r2SCAN meta-GGA predicts that an O atom (bonded to 1 In, 1 Ga and 1 Zn; 2.96 Å from the defect) at interstitial H (charge +1; as a hydroxyl; nearest metals Zn at 2.4 Å, In at 2.6 Å, In at 2.7 Å, In at 2.8 Å and In at 2.8 Å) in amorphous phase of InGaZnO4 (3 K/ps quench) (remark: such values missed their lab check; a learned potential made the glass) has a quadrupole coupling C_Q of ¹⁷O of 5.41 MHz and a field-gradient asymmetry η of 0.74.
r2SCAN meta-GGA predicts that a Ga atom (bonded to 5 O; 3.84 Å from the defect) at an O vacancy holding two H (charge 0; as two H on metals; the missing O was bonded to 3 Ga; nearest metals Ga at 1.6 Å, Ga at 2.2 Å, Ga at 3.1 Å, Zn at 3.2 Å and Ga at 3.3 Å) in amorphous oxide of Ga and Zn in the atomic ratio 2:1 (remark: not checked against measurements; a learned potential made the glass; with the core hole its sign may differ) has an initial-state Ga 1s binding-energy shift (relative to its element's mean in the defect-free film) of 0.15 eV and an initial-state Ga 1s binding-energy shift (relative to the same atom without the defect) of 0.20 eV.
transition-state theory on HSE06-D3(BJ)//r²SCAN+rVV10 predicts that the reaction Hf(NMe2)4 → Hf(NMe2)3* + NMe2* (Hf(NMe2)4 = tetrakis(dimethylamido)hafnium) at a full inhibitor layer of 3-hexyne (bound by hexyne + H* → C6H11*; 2.8 per nm²), less one molecule per cell, on Cu2O(100) with a bridging OH density of 5.6 nm⁻², as a model of the native oxide on Cu (1.43 nm² surface unit cell, gas-phase pressure of 10 Pa) (remark: not checked against measurements; a product has no bond to the surface, and might desorb; an unconfirmed saddle; the product can fall back, so it assumes a further step that takes 1 s; with estimated vibrations) has a log10 of the net rate per site in s⁻¹, ignoring competing reactions (150 °C) of -13.4, a log10 of the net rate per site in s⁻¹, ignoring competing reactions (250 °C) of -14.1 and a log10 of the net rate per site in s⁻¹, ignoring competing reactions (350 °C) of -15.0.
r2SCAN meta-GGA gives Zn in hcp Ru at the symmetric tilt grain boundary with boundary plane (11-24) and rotation axis [1-100] (most energetically favourable interstice, solute density of one atom per 0.65 nm²) (remark: this method missed its lab check) a segregation energy from a substitutional site in bulk Ru (negative if bound) of 0.03 eV.
ωB97M-V//ωB97X-D3(BJ) predicts that the gas-phase dissociation GaH2(SiMe3)⁺ → GaH2⁺ + SiMe3 (remark: not checked against measurements) has a dissociation energy at 0 K of 1.98 eV.
RPBE//r²SCAN+rVV10 predicts that the reaction BH3(g) + H* → BH2* + H2(g) (exchange with a surface group; the two bonds swap partners) at a surface Si atom on H/Si(001)-(2×1) with ε∥ = −1.5% (surface supercell of 2.29 nm²) (remark: not checked against measurements) has an adsorption energy before reaction (negative if bound) of -0.46 eV, a reaction energy (from the separated reactants to the separated products) of 0.17 eV, a reaction energy (from the separated reactants to the adsorbed products, before desorption) of 0.17 eV and a desorption energy of the gaseous product of -0.01 eV.
HSE06-D3//r²SCAN+rVV10 predicts that Sn(NMe2)4 adsorbed on AlN(0001), with NH2 on three in four of the top Al atoms and NH3 on the rest (molecular adsorbate, areal density 1.00 nm⁻²) (remark: not checked against measurements; the slab has an unscreened polarization field) has an adsorption energy (negative if bound) of -0.75 eV.
r²SCAN molecular dynamics predicts that one impact of a neutral 15 eV Ar atom on restructured a-Si3N4 with NH2 and NH (incident along the normal, aimed at a point 0.1 Å from the middle of the widest gap between the top atoms, on a line that passes 1.87 Å from H 2.1 Å below the top and 0.54 Å from N 3.1 Å below the top, slab at 0 K) (remark: not checked against measurements; one trajectory, not a mean; a learned potential made the glass) has a number of the slab's bonds left broken of 0.00.